Simulation summary

Cr₂ZnC (space group R3̄m) was studied in r2SCAN, where its density of states within about 0.2 eV of the Fermi level equals 0.890 states/eV per atom and its mean Fermi velocity equals 2.666 10⁵ m/s.